formula, functional, remark, result
CuGaS₂ (110) with a CsBr (110) overlayer, r2SCAN+rVV10, -, work of separation 0.374 J/m²; shortest distance across 2.50 Å; interface dipole -2.14 eV
SrN₂O₆ (100) with a Cu (100) overlayer, r2SCAN+rVV10, this method failed a lab check: work of separation, work of separation 0.391 J/m²
Sm (0001) with a Ta₂AlC (0001) overlayer, r2SCAN+rVV10, -, work of separation 3.20 J/m²; shortest distance across 3.05 Å; contact potential 1.70 eV
La₂Zr₂O₇ (110) with a PtO₂ (010) overlayer, r2SCAN+rVV10, -, work of separation 1.17 J/m²; shortest distance across 1.96 Å; interface dipole 2.14 eV
TaS₂ (0001) with a Ni₃Sn₄ (001) overlayer, r2SCAN+rVV10, -, work of separation 1.28 J/m²; shortest distance across 2.20 Å; contact potential -1.70 eV
Pb₃O₄ (100) with a RbAu (110) overlayer, r2SCAN+rVV10, -, work of separation 0.610 J/m²; shortest distance across 2.88 Å; interface dipole -1.67 eV
"Fm-3m Al(100) on I4/mcm TlInSe2(100), fit 4", r2SCAN+rVV10, this method failed a lab check: work of separation, work of separation 0.470 J/m²
cubic CuI (110) with a hexagonal BN (0001) overlayer, r2SCAN+rVV10, -, work of separation 0.198 J/m²; shortest distance across 3.50 Å; interface dipole 0.0149 eV
hexagonal MoTe₂ (0001) with a NbBO₄ (100) overlayer, r2SCAN+rVV10, -, work of separation 0.352 J/m²; shortest distance across 3.21 Å; interface dipole 0.161 eV
Ge (100) with a ZnSb (100) overlayer, r2SCAN+rVV10, -, work of separation 1.27 J/m²; shortest distance across 2.61 Å; interface dipole 0.0824 eV
Im-3m Na(100) on Cmcm Y3Ge4(001), r2SCAN+rVV10, -, work of separation 0.947 J/m²; shortest distance across 2.93 Å; contact potential -1.81 eV
LaCuOS (001) with a SrMoO₄ (001) overlayer, r2SCAN+rVV10, -, work of separation 0.947 J/m²; shortest distance across 2.04 Å; interface dipole -0.336 eV
Nb₂GaC (0001) with a CrSb (101̄0) overlayer, r2SCAN+rVV10, -, work of separation 3.04 J/m²; shortest distance across 2.77 Å; contact potential 0.245 eV
"F-43m AlSb(110) on Fm-3m LiI(110), fit 3", r2SCAN+rVV10, -, work of separation 0.634 J/m²; shortest distance across 2.78 Å; interface dipole 0.860 eV
"BaZnOS (110) with a BaZnO₂ (101̄0) overlayer, fit 2", r2SCAN+rVV10, -, work of separation 1.96 J/m²; shortest distance across 1.94 Å; interface dipole -2.37 eV
Ca₄As₂O (001) with an AgCu₂PS₄ (110) overlayer, r2SCAN+rVV10, -, work of separation 0.669 J/m²; shortest distance across 2.31 Å; interface dipole 0.692 eV
NaInSe₂ (011̄2) with a Cu₂MgSiS₄ (010) overlayer, r2SCAN+rVV10, -, work of separation 0.235 J/m²; shortest distance across 2.48 Å; interface dipole 0.454 eV
"Fe (100) with a Sn (110) overlayer, fit 2", r2SCAN+rVV10, -, work of separation 2.23 J/m²; shortest distance across 2.61 Å; contact potential 0.752 eV
"Ti (101̄0) with a Ti₅Si₃ (0001) overlayer, fit 4", r2SCAN+rVV10, -, work of separation 4.21 J/m²; shortest distance across 2.42 Å; contact potential -0.711 eV
BeS (110) with a FePt (001) overlayer, r2SCAN+rVV10, this method failed a lab check: work of separation, work of separation 1.48 J/m²
MgAu (110) with a NdSe (100) overlayer, r2SCAN+rVV10, -, work of separation 1.25 J/m²; shortest distance across 2.95 Å; contact potential -1.65 eV
cubic CdS (110) with a CdSnP₂ (110) overlayer, r2SCAN+rVV10, -, work of separation 1.31 J/m²; shortest distance across 2.49 Å; interface dipole -0.0601 eV
Ru (0001) bonded to Ca-ended CaSnO₃ (010), r2SCAN+rVV10, this method failed a lab check: a work of adhesion's change between two substrates, work of separation 1.21 J/m²; work of adhesion (at most twice the metal's surface energy) 1.21 J/m²; contact angle 129 degrees
I41/amd Sn(100) on Fm-3m Al(111), r2SCAN+rVV10, -, work of separation 1.24 J/m²; shortest distance across 2.85 Å; contact potential 0.0894 eV
LaInO₃ (001) with a ZnTe (110) overlayer, r2SCAN+rVV10, -, work of separation 1.12 J/m²; shortest distance across 1.97 Å; interface dipole 1.12 eV
Ac (111) with a Na (110) overlayer, r2SCAN+rVV10, -, work of separation 0.851 J/m²; shortest distance across 3.77 Å; contact potential -0.192 eV
NdS₂ (100) with an Ag (100) overlayer, r2SCAN+rVV10, this method failed a lab check: work of separation, work of separation 0.960 J/m²
Ca₃BiN (110) with a NbFeSb (110) overlayer, r2SCAN+rVV10, -, work of separation 1.42 J/m²; shortest distance across 1.91 Å; interface dipole 2.50 eV
"P4/nmm BiOCl(001) on Fd-3m Ge(110), fit 2", r2SCAN+rVV10, -, work of separation 0.256 J/m²; shortest distance across 3.21 Å; interface dipole 0.174 eV
MgCl₂ (0001) with a RbLaS₂ (0001) overlayer, r2SCAN+rVV10, -, work of separation 0.116 J/m²; shortest distance across 3.34 Å; interface dipole -0.125 eV
"Fm-3m CaS(100) on Fddd RuAl2(001), fit 2", r2SCAN+rVV10, -, work of separation 0.865 J/m²; shortest distance across 2.58 Å; interface dipole -1.83 eV
"Si (100) with an InI (010) overlayer, fit 2", r2SCAN+rVV10, -, work of separation 0.694 J/m²; shortest distance across 2.60 Å; interface dipole -1.17 eV